Calculated properties

DFT (PBE) gives NiRu [#123] a volume of 12 Å³ per atom.

As measured, Mn (α, I-43m) has an ordered moment of 1.9 μB (for Mn, site I, low temperature). DFT (PBE) gives Mn [Im-3m] (remark: not the ground state) an elastic constant C12 of 235.7 GPa, an elastic constant C44 of 138.3 GPa and a largest spin moment on one atom of 0.883 μB.

RPBE predicts that Ag3CuIn8 [#21] has a volume of 24 Å³ per atom.

DFT (PBE) gives Hf2ZrNbO8 [#25] (-0.75% [100] uniaxial strain) (remark: doubtful) a density of states within about 0.4 eV of the Fermi level of 0.260 states/eV per atom.

WC predicts that a sheet of MoWSe4 (remark: doubtful: the gap is so narrow that the bands may be crossed or inverted) has a theoretical band gap of 0.0 eV.

optB88-vdW gives CoAg2Cu [#10] (+1.6% isotropic strain within the (010) plane) a net magnetic moment of 0.4 μB per atom.

HSE06@PBE predicts that AlGaHfMoO8 [#8] (-1.2% isotropic strain within the (010) plane) has a theoretical smallest direct gap of 3.816 eV.

DFT (PBEsol) gives TiSi3O8 [Fmm2] (on the lattice of GeSi3O8) (remark: doubtful) a mean electron effective mass of 3.86 electron masses.

DFT-LDA gives TaW3S6Te2 [P-6m2] (+3% biaxial strain in the (0001) plane) (remark: doubtful) a density of states within about 0.4 eV of the Fermi level of 0.254 states/eV per atom.

DFT (PBEsol) gives Sc4Se3Te3 [#5] a theoretical band gap of 0.7 eV.

DFT (PBEsol) gives K2Na2OI2 [#139] ((001) in-plane biaxial strain of +3.6%, no out-of-plane cell relaxation) a theoretical band gap of 1.4 eV.

PET-MAD-S 1.6+D3(BJ) (machine-learned potential) predicts that K2Au2I3Cl3 [#42] has a lowest optical phonon at the zone centre (negative if imaginary) of -53.68 cm⁻¹.

DFT (PBE) predicts that TiSiC2 [#156] (+3% isotropic strain within the (0001) plane) has a theoretical band gap of 0.8 eV.

DFT (PBE) gives Pb2GaTaN4 [#99] (P = 6 GPa) a theoretical smallest direct gap of 0.841 eV.

PET-OMat-S (machine-learned potential) predicts that FeNi7 [Cmmm] has a shear modulus (Hill average) of 96.11 GPa and a Young's modulus (Hill average) of 245.4 GPa.

DFT (PBEsol) gives Cs2SnBr4Cl2 [#139] a volume of 34 Å³ per atom.